Calculated properties

compound  symmetry  theory  ΔHf [eV atom⁻¹]
Nb₄Ba₂O₆N  I4/mmm  DFT (r2SCAN)  -2.50